At the HSE06 with spin–orbit coupling level, the InP₀.₅Sb₀.₅/GaSb interface on GaSb(001) shows a conduction band step from the first layer to the second layer of 0.376 eV, a valence band step from the second layer to the first layer of -0.271 eV, a theoretical energy gap of the first layer of 0.483 eV and a theoretical energy gap of the second layer of 0.589 eV.

At the HSE06 with spin–orbit coupling level, the AlAs₀.₈₇₅Sb₀.₁₂₅/Al₀.₃₁₂₅Ga₀.₆₈₇₅As₀.₇₅Sb₀.₂₅ interface on AlAs₀.₈₇₅Sb₀.₁₂₅(110) shows a conduction band step from the first layer to the second layer of 0.117 eV, a valence band step from the second layer to the first layer of -0.532 eV, a theoretical energy gap of the first layer of 1.746 eV and a theoretical energy gap of the second layer of 1.331 eV.